First-principles data

## TaNb4N5 in Amm2
PBE results
D(E) averaged from about 0.4 eV below to about 0.4 eV above E_F: 0.120 states/eV per atom

## tetragonal ZrNbO4 in P-4m2
SCAN results
remark: doubtful
D(E) averaged from about 0.4 eV below to about 0.4 eV above E_F: 0.502 states/eV per atom

## trigonal Sn3CGe2 in P3m1, neutral antisite Ge on the C sublattice (Ge(C)), 24-atom supercell
LDA results
D(E) averaged from about 0.4 eV below to about 0.4 eV above E_F: 0.147 states/eV per atom

## C16 Zr2Rh
AM05 results
D(E) averaged from about 0.4 eV below to about 0.4 eV above E_F: 1.266 states/eV per atom

## triclinic Hf3Zr4N7 in P-1, O replacing N (O(N)) (next to 6 Zr), 1/14 substitution
PBE results
D(E) averaged from about 0.4 eV below to about 0.4 eV above E_F: 0.325 states/eV per atom

## rhombohedral Pt3CuAl4 in R3
PBEsol results
remark: doubtful
D(E) averaged from about 0.4 eV below to about 0.4 eV above E_F: 0.220 states/eV per atom

## rhombohedral BaPb3 in R-3m
LDA results
D(E) averaged from about 0.4 eV below to about 0.4 eV above E_F: 0.520 states/eV per atom

## TbAuCu4 in F-43m, Hf substituting for Tb, 1 in 4
PBE results
D(E) averaged from about 0.4 eV below to about 0.4 eV above E_F: 1.062 states/eV per atom
spin polarization ratio near the Fermi energy: -55.94 %
total magnetic moment per cell: 17.78 μB
largest atomic spin magnetic moment: 5.775 μB

## orthorhombic TiTa2NbAl12 in Pmmm
PBEsol results
D(E) averaged from about 0.4 eV below to about 0.4 eV above E_F: 0.253 states/eV per atom

## RhIr3O8 in Cmmm
PBEsol results
D(E) averaged from about 0.4 eV below to about 0.4 eV above E_F: 0.461 states/eV per atom

## Pt2NiCu9 in P4/mmm
TPSS results
remark: doubtful
D(E) averaged from about 0.4 eV below to about 0.4 eV above E_F: 0.461 states/eV per atom

## tetragonal Fe3Co2Ni in P4/mmm, Pt replacing Fe (Pt(Fe)) (next to 4 Co, 6 Fe and 4 Ni), doped with 16.7% platinum
WC results
D(E) averaged from about 0.4 eV below to about 0.4 eV above E_F: 0.942 states/eV per atom
spin polarization ratio near the Fermi energy: -51.64 %
total magnetic moment per cell: 21.8 μB
largest atomic spin magnetic moment: 2.903 μB